Computed values

Within r²SCAN+rVV10, monoclinic (P21/c) HfO2 with Nd on 6.25% of the cation sites and compensating vacancies on 1.56% of the O sites (stress-free, one quasi-random Hf30Nd2O63 cell) (remark: not checked against measurements) is found to have a direction-averaged optical permittivity of 4.56.